Simulation summary

At the DFT (r2SCAN) level, Hg1 Mg2 Se1 Te4 Zn2 (Cm) (+2% biaxial strain in the (010) plane, other dimensions held) shows an orientationally averaged effective hole mass (harmonic average) of 0.240 m_0, a ΔE vs. the undeformed cell of 7.403 meV per atom and a mean in-plane stress (negative in compression) of 1.911 GPa.
According to DFT (r2SCAN), Co1 Ga1 Ni2 (P4/mmm) has an average DOS within approximately ±0.2 eV of the Fermi level of 0.586 states/eV per atom, a Fermi velocity averaged over the Fermi surface of 2.854 10⁵ m/s, a spin polarisation in the vicinity of the Fermi level of -62.67 %, a Hill shear modulus of 85.10 GPa, a VRH-averaged elastic modulus E of 222.4 GPa and an elastic constant C11 of 256.6 GPa.
According to hybrid DFT (HSE06), Ir1 Pd3 Y2 (R-3m) has a volume of 18 A^3/atom.
At the SevenNet-0 (machine-learned potential) level, Fe1 Ni1 Pt2 (Imm2) shows an E_form of -0.1 eV/atom.
At the PET-OMat-S (machine-learned potential) level, Co2 Gd1 Ge2 (I4/mmm) shows a volume of 16 A^3/atom.
According to hybrid DFT (HSE06), Li3N (Cmcm) has a mass density of 1.740 g/cm^3, an average nearest-neighbor distance of 2.036 angstrom, a lattice parameter a of 3.505 angstrom, a lattice parameter b of 6.074 angstrom, a c-axis lattice parameter of 6.247 angstrom and a minimum pair distance r_min around Li sites of 2.021 angstrom. When Li3N (P6/mmm) is measured, the density is 1.28 g/cm³.
According to PBEsol+DMFT, FeCl2 (P21) (remark: not the ground state) has a calculated VBM–CBM gap of 4.1 eV.
At the hybrid DFT (HSE06) level, As2 B1 Ga2 P1 (Imm2) (+3% biaxial strain in the (001) plane, other dimensions held) shows an average electron effective mass of 0.29 m_0.
At the DFT-PBEsol level, Au1 Si1 Y1 (P63/mmc) shows a mass density of 8.666 g/cm^3, an average nearest-neighbor distance of 2.671 angstrom, a lattice parameter a of 4.240 angstrom, a c-axis lattice parameter of 7.729 angstrom and an average distance from the Au site to its 3 nearest neighbors of 2.448 angstrom.
At the PBEsol+SOC level, Cs1 S2 Tm1 (P63/mmc) shows an average DOS within approximately ±0.2 eV of the Fermi level of 1.900 states/eV per atom, a maximum site-projected spin moment of 1.491 μB and a largest single-atom μ_orb (magnitude) of 2.573 μB.
According to DFT (r2SCAN), Hg2 Mg2 Se5 Zn1 (R3m) has an average electron effective mass of 0.07 m_0.
According to hybrid DFT (HSE06), Al1 C2 Ge1 Mo4 (P-6m2) (-2.4% biaxial strain in the (10-10) plane) has a volume of 13 A^3/atom.
At the HSE06+D3 level, Bi2 Sr3 Te6 (R-3m) shows a volume of 36 A^3/atom.
At the DFT-PBEsol level, manganese monoboride (I41/amd) shows an elastic constant C13 of 169.8 GPa, an elastic constant C33 of 580.5 GPa, an elastic constant C44 of 200.3 GPa, a maximum site-projected spin moment of 1.485 μB, a Poisson's ratio (Hill) of 0.222 and a polycrystalline P-wave velocity of 8.628 km s⁻¹.
At the hybrid DFT (HSE06) level, Hg1 Se3 Te3 Zn5 (P3m1) (at 0.5 GPa) shows a calculated VBM–CBM gap of 1.2 eV.
According to DFT-PBEsol, Ni7 Pt1 Si8 (Cm) has an E_form of -0.6 eV/atom.
According to DFT (r2SCAN), Cd3BaO4 (Cmmm) has a calculated VBM–CBM gap of 0.0 eV.
At the SCAN level, Al2 Fe1 Mg2 S6 (C2/m) shows an average DOS within approximately ±0.4 eV of the Fermi level of 0.236 states/eV per atom, a spin polarisation in the vicinity of the Fermi level of -99.39 % and a maximum site-projected spin moment of 3.488 μB.
According to HSE03, RuFeCoGa (P42/mmc) has an average DOS within approximately ±0.4 eV of the Fermi level of 0.339 states/eV per atom, a spin polarisation in the vicinity of the Fermi level of -25.90 % and a maximum site-projected spin moment of 3.334 μB.
At the AM05 level, Mg3IrO6 (R-3) (+2% biaxial strain in the (0001) plane) shows an average DOS within approximately ±0.4 eV of the Fermi level of 0.623 states/eV per atom, a ΔE vs. the undeformed cell of 5.691 meV per atom and a mean in-plane stress (negative in compression) of 4.304 GPa.
According to DFT-PBEsol, Ge3 Si1 Sn4 (Pmm2) has a volume of 28 A^3/atom.
At the CAM-B3LYP level, alpha-CF4 (C2/c) (at 8 GPa) shows a calculated minimum direct band gap of 16.36 eV.
According to rigid-ion Morse (force field), tetragonal CaTiO3 (I4/mcm) (-1.5% uniaxial strain along [110]) (remark: without LO-TO splitting) has a top zone-centre optical mode of 906 cm^-1.
According to DFT-PBEsol, Sc4AgGa2In (R-3m) (at 4 GPa) has an average DOS within approximately ±0.2 eV of the Fermi level of 0.840 states/eV per atom.
According to DFT-PBEsol, TiWCo2Si4 (P2/m) has an E_form of -0.4 eV/atom.
At the hybrid DFT (HSE06) level, Au1 Ga1 Se2 (R-3m) shows a calculated VBM–CBM gap of 0.7 eV.
According to PET-OMat-S (machine-learned potential), Au3 Cr1 (Pm-3m) (+2% biaxial strain in the (001) plane) has a volume of 18 A^3/atom.
According to TASK, TaSn2SSe5 (P3m1) (-1.5% biaxial strain in the (0001) plane) has an average DOS within approximately ±0.2 eV of the Fermi level of 0.238 states/eV per atom.
At the DFT (LDA) level, Ca1 F1 O1 (C2/m) (+1.2% biaxial strain in the (001) plane) shows an average electron effective mass of 1.13 m_0.
At the DFT-PBEsol level, Ag1 Hf1 Si2 (P4/nmm) shows an average DOS within approximately ±0.2 eV of the Fermi level of 0.385 states/eV per atom, a Hill shear modulus of 76.81 GPa, a VRH-averaged elastic modulus E of 193.9 GPa, an elastic constant C11 of 226.6 GPa, an elastic constant C12 of 122.3 GPa and an elastic constant C13 of 88.74 GPa.
At the PET-OMAD-S (machine-learned potential) level, Cd2 Hg2 S2 Se1 Te1 (Cm) (Cm order) shows a Hill shear modulus of 14.02 GPa, a VRH-averaged elastic modulus E of 38.52 GPa, a highest zone-center phonon frequency of the computed cell of 268.6 cm^-1, an energy per atom referenced to the R3m atomic arrangement of -11.25 meV per atom, a Poisson's ratio (Hill) of 0.373 and a polycrystalline P-wave velocity of 3.236 km s⁻¹.
At the HSE06+D3 level, TlInCl6 (C2) shows a calculated VBM–CBM gap of 3.8 eV.